DFT results

| compound | space group | method | result |
|---|---|---|---|
| pyrochlore lutetium stannate | - | HSE06 | calculated smallest direct band-gap energy Eg,dir 4.46 eV; calculated SOC-corrected band gap 4.44 eV; crystal density 8.50 g/cm³; energy relative to the most stable decomposition products -21 meV atom⁻¹ |
| CaAg2GeS4 | P-42m, no. 111 | HSE06 | calculated smallest direct band-gap energy Eg,dir 2.04 eV |
| YTa7O19 | P-6c2 | HSE06 | calculated smallest direct band-gap energy Eg,dir 4.87 eV; calculated SOC-corrected band gap 4.66 eV; crystal density 8.32 g/cm³; energy relative to the most stable decomposition products -4 meV atom⁻¹ |
| Mn3Fe3(PO4)4 | P21 | HSE06 | calculated smallest direct band-gap energy Eg,dir 3.95 eV |